r2SCAN meta-GGA gives a neutral Ag monovacancy in Ag₂MgGeTe₄ [No. 82] a total magnetic moment change ΔM upon vacancy formation of 0.00 Bohr magnetons.

r2SCAN meta-GGA gives a neutral Cu monovacancy in Cu₂GeTe₃ [No. 44] a total magnetic moment change ΔM upon vacancy formation of 0.00 Bohr magnetons.

r2SCAN meta-GGA predicts that a neutral Ti vacancy in BaTi4O9 [Pmmn] has a total magnetic moment change ΔM upon vacancy formation of 2 Bohr magnetons.

r2SCAN meta-GGA predicts that a neutral Nb monovacancy in ScNbGe [No. 129] has a total magnetic moment change ΔM upon vacancy formation of -2.53 Bohr magnetons.

r²SCAN+rVV10 predicts that a neutral Zn monovacancy in Hg₃ZnS₄ [No. 215] has a total magnetic moment change ΔM upon vacancy formation of 0.00 Bohr magnetons.

r²SCAN+rVV10 gives a neutral Ge monovacancy in LiBiGe₃Te₅ [No. 160] a total magnetic moment change ΔM upon vacancy formation of 0.00 Bohr magnetons.

r²SCAN+rVV10 gives a neutral Te monovacancy in Mg₃HgTe₄ [No. 121] a total magnetic moment change ΔM upon vacancy formation of 0.00 Bohr magnetons.

r2SCAN meta-GGA predicts that a neutral Te vacancy in Hg2Cd2ZnTe5 [C2] has a total magnetic moment change ΔM upon vacancy formation of 0.00 Bohr magnetons.

r2SCAN meta-GGA predicts that a neutral C monovacancy in Nb₄AlC₃ MAX phase has a total magnetic moment change ΔM upon vacancy formation of 0.00 Bohr magnetons.

r²SCAN+rVV10 predicts that a neutral Se monovacancy in Mg₃CdSe₄ [No. 31] has a total magnetic moment change ΔM upon vacancy formation of 0.00 Bohr magnetons.

r²SCAN+rVV10 gives a neutral Sb monovacancy in SbTe₂ [No. 164] a total magnetic moment change ΔM upon vacancy formation of 0.00 Bohr magnetons.

r2SCAN meta-GGA gives a neutral Y monovacancy in Y₂PtGe [No. 11] a total magnetic moment change ΔM upon vacancy formation of 0.00 Bohr magnetons.

r²SCAN+rVV10 predicts that a neutral Se monovacancy in Na₂ZnSe₂ [No. 72] has a total magnetic moment change ΔM upon vacancy formation of 0.00 Bohr magnetons.

r2SCAN meta-GGA predicts that a neutral C monovacancy in Hf₂Ta₂NbC₅ [No. 160] has a total magnetic moment change ΔM upon vacancy formation of 0.00 Bohr magnetons.

r2SCAN meta-GGA gives a neutral Al monovacancy in chalcopyrite AgAlTe₂ a total magnetic moment change ΔM upon vacancy formation of 0.96 Bohr magnetons.

r2SCAN meta-GGA predicts that a neutral Hf monovacancy in Hf₃Ag₄Ga₄ [No. 71] has a total magnetic moment change ΔM upon vacancy formation of 0.00 Bohr magnetons.

r²SCAN+rVV10 gives a neutral Mg monovacancy in Ba₂Mg₁₅Al₂ [No. 166] a total magnetic moment change ΔM upon vacancy formation of 0.00 Bohr magnetons.

r2SCAN meta-GGA predicts that a neutral Ga monovacancy in LaPt₄Ga₆ [No. 187] has a total magnetic moment change ΔM upon vacancy formation of 0.00 Bohr magnetons.

r2SCAN meta-GGA gives a neutral La monovacancy in La₂GaSe [No. 63] a total magnetic moment change ΔM upon vacancy formation of 0.00 Bohr magnetons.

r²SCAN+rVV10 gives a neutral Te vacancy in MgCd4Te5 [I-4m2] a total magnetic moment change ΔM upon vacancy formation of 0.00 Bohr magnetons.

PBE0 gives a neutral O vacancy in Bi3Al5O12 [Ia-3d] a total magnetic moment change ΔM upon vacancy formation of 0.00 Bohr magnetons.

r²SCAN+U predicts that a neutral O monovacancy in Pt₂AlCrO₈ [No. 71] has a total magnetic moment change ΔM upon vacancy formation of -0.14 Bohr magnetons.

r2SCAN meta-GGA predicts that a neutral Si vacancy in Ag2BeSiS4 [I-4] has a total magnetic moment change ΔM upon vacancy formation of 0.00 Bohr magnetons.

r2SCAN meta-GGA gives a neutral N vacancy in SrCaN2 [C2/m] a total magnetic moment change ΔM upon vacancy formation of 0.96 Bohr magnetons.

r2SCAN meta-GGA gives a neutral Nb vacancy in Ba9Nb10O30 [P-1] a total magnetic moment change ΔM upon vacancy formation of 0.00 Bohr magnetons.

r²SCAN+rVV10 predicts that a neutral Ag vacancy in Ag2HgSnTeS3 [Cm] has a total magnetic moment change ΔM upon vacancy formation of 0.00 Bohr magnetons.

r2SCAN meta-GGA gives a neutral Mn monovacancy in MnGaAl₂ [No. 139] a total magnetic moment change ΔM upon vacancy formation of 3.56 Bohr magnetons.

r²SCAN+rVV10 predicts that a neutral Ga vacancy in Mg2Ga2Se3S2 [P-3m1] has a total magnetic moment change ΔM upon vacancy formation of 0.00 Bohr magnetons.

r2SCAN meta-GGA predicts that a neutral In monovacancy in Er₃Rh₂In₃ [No. 189] (remark: 4f moments left out) has a total magnetic moment change ΔM upon vacancy formation of 0.00 Bohr magnetons.

r2SCAN meta-GGA gives a neutral O monovacancy in Ruddlesden–Popper NaNdTiO₄ [No. 129] (remark: 4f moments left out) a total magnetic moment change ΔM upon vacancy formation of 0.00 Bohr magnetons.

r²SCAN+rVV10 predicts that a neutral Se vacancy in In2SeS [P3m1] has a total magnetic moment change ΔM upon vacancy formation of 0.00 Bohr magnetons.

r²SCAN+rVV10 gives a neutral Ag monovacancy in Ag₂ZnGeTe₄ [No. 82] a total magnetic moment change ΔM upon vacancy formation of 0.00 Bohr magnetons.